Calculated properties

CsSbBr6 (space group R-3), on the lattice of CsSbCl6
functional: HISS
calculated band gap: 2.67 eV

LaSc2Zn (space group P4mm)
functional: DFT-HSE06
formation energy: -0.11 eV per atom

Al4Ga2CuLa (space group P4/mmm)
functional: DFT-HSE06
formation energy: -0.44 eV per atom

Ag2Ni3Mg (space group P-3m1)
functional: SCAN
remark: doubtful: it includes the strain energy of another functional's geometry
formation energy: 0.17 eV per atom